Computed values

Calculations on the reaction GeH3C4H9(g) → GeH2C4H9* + H* (dissociative adsorption) at the two atoms of one dimer (bare Si and bare Si) on 2×1-reconstructed Si(001) with all other surface sites terminated by H (2.36 nm² cell) with r²SCAN+rVV10 yield a new Ge-Si bond length in the product of 2.39 Å and a new H-Si bond length in the product of 1.49 Å. Calculations on the reaction GeH4(g) + H* → GeH3* + H2(g) (exchange with a surface group; the molecule's Ge atom gives one of its own H atoms to the leaving group, and takes the surface's) at a surface Si atom on H-terminated Si$_{0.5}$Ge$_{0.5}$(001)-(2×1), pseudomorphically strained to Si (−2.0%) (2.36 nm² cell) with r²SCAN+rVV10 (remark: one random arrangement of the alloy) yield a length of the newly formed Ge-Si bond in the product of 2.37 Å and a length of the newly formed Ge-H bond in the product of 1.53 Å. With r²SCAN+rVV10, we obtain for the reaction Ge2H6(g) → GeH3* + GeH3* (dissociative adsorption; GeH3 goes to the Si atom and GeH3 to the Sn atom) at the two atoms of one dimer (bare Si and bare Sn) on 2×1-reconstructed Si(001), otherwise H-terminated (2.36 nm² cell) a length of the newly formed Ge-Si bond in the product of 2.38 Å and a length of the newly formed Ge-Sn bond in the product of 2.60 Å.